Simulation summary

ferroelectric orthorhombic hafnium oxide, vacancy–Y complex (VO–YHf), charge +2, spin 1/2, on the O site with 3 Hf at a mean 2.10 Å, about C1 symmetry, nucleus: O with 3 Hf at 2.03 to 2.18 Å, 4.95 Å from the atom with the most spin
functional: PBEsol on HSE06 geometries
remark: the electron may be partly the host's own
isotropic ¹⁷O HFCC: -3.02 MHz
¹⁷O anisotropic hfi parameter (A∥ − a)/2: -6.87 MHz
eQV_zz/h at the ¹⁷O nucleus: 1.48 MHz
N↑ − N↓ in the atom's Voronoi cell: 0.043 electrons

monoclinic zirconia, Y–F complex (YZr–FO), charge +1, spin 1/2, on the O site with 3 Zr at a mean 2.09 Å, about C1 symmetry, nucleus: O with 3 Zr at 2.05 to 2.18 Å, 2.82 Å from the atom with the most spin
functional: HSE
isotropic ¹⁷O HFCC: -7.40 MHz
¹⁷O anisotropic hfi parameter (A∥ − a)/2: -7.53 MHz
eQV_zz/h at the ¹⁷O nucleus: -1.15 MHz
electric field gradient asymmetry parameter: 0.78
N↑ − N↓ in the atom's Voronoi cell: 0.043 electrons
Ns↑ − Ns↓ in the atom's PAW sphere: 0.001 electrons

α-alumina, Ir interstitial (Ir_i), charge +2, spin 1/2, about Ci symmetry, nucleus: O with 4 Al at 1.88 to 2.08 Å and 1 Ir at 2.22 Å, 2.22 Å from the atom with the most spin, mean of 2 alike
functional: HSE
isotropic ¹⁷O HFCC: -115 MHz
¹⁷O anisotropic hfi parameter (A∥ − a)/2: -25.7 MHz
eQV_zz/h at the ¹⁷O nucleus: 1.92 MHz
electric field gradient asymmetry parameter: 0.34
N↑ − N↓ in the atom's Voronoi cell: 0.153 electrons
Ns↑ − Ns↓ in the atom's PAW sphere: 0.013 electrons